[DFT-HSE06] NaLi2MnH6 (R3): theoretical least direct gap = 2.77 eV
[DFT-r2SCAN] rhombohedral Sc₅In₂ (R3̄m): Curie temperature = 16 K, mean field temperature = 19 K, Curie Weiss temperature = 19 K, magnon bandwidth = 90 meV
[DFT-r2SCAN] tetragonal Y₂Ru₄Ge₃P (P4mm): shear modulus = 77.9 GPa, Young's modulus = 199 GPa, Poisson ratio = 0.28, density = 8.08 g/cm³, hydrostatic bulk modulus = 152 GPa, universal anisotropy index = 0.18
[r2SCAN+rVV10] triclinic C₁₂H₈CuN₅S₂ (P1̄): electron mass (at 13° from the normal to the ac plane) = 3.4 m_e, electron mass (at 12° from a) = 6.0 m_e, electron mass (at 14° from the normal to the ab plane) = 15 m_e
[DFT-r2SCAN] MnRu3Al4 (I4/mmm): mean Bader charge (Mn) = -0.01 e, mean Bader charge (Ru) = -2.54 e, mean Bader charge (Al) = 1.91 e
[DFT-r2SCAN] tetragonal LaPd₂Ga₂ (P4/nmm): volume = 19.6 Å³ per atom
[DFT-r2SCAN] Cu5In (Cmmm): plasma frequency = 8.53 eV, rms Fermi velocity = 11.1 ×10⁵ m/s, resistivity times mean free path = 7.71 ×10⁻¹⁶ Ω m², lowest plasma frequency = 8.43 eV, highest plasma frequency = 8.60 eV, resistivity times mean free path along best axis = 7.56 ×10⁻¹⁶ Ω m²
[r2SCAN+rVV10] orthorhombic NbPtSe₅ (Cmcm): volume = 22.7 Å³ per atom
[r2SCAN+rVV10] monoclinic C₁₁H₁₆ClN₅O₂ (Cc): electrons per atom (filled shells, N 2p) = 3.5, band centre from the valence band top (filled shells, N 2p) = -4.16 eV, electrons per atom (filled shells, Cl 3p) = 5.1, band centre from the valence band top (filled shells, Cl 3p) = -3.35 eV
[r2SCAN+rVV10] CsCl-type NpTe: unscreened plasma energy of free electrons = 2.78 eV, lowest plasmon = 14.98 eV, sunlight absorbed by an opaque piece = 63 %, daylight through a 10 nm film = 45 %, mean interband ε2 from 800 to 2500 nm = 12
[DFT-r2SCAN] orthorhombic Ca₃Pd₅Zn₆ (Pmmn): plasma frequency = 4.26 eV, rms Fermi velocity = 5.70 ×10⁵ m/s, resistivity times mean free path = 16.7 ×10⁻¹⁶ Ω m², lowest plasma frequency = 3.60 eV, highest plasma frequency = 5.08 eV, resistivity times mean free path along best axis = 12.0 ×10⁻¹⁶ Ω m²
[r2SCAN+rVV10] hexagonal Tl₅Mg₃Cl₁₂ (P6̄2m): volume = 25.9 Å³ per atom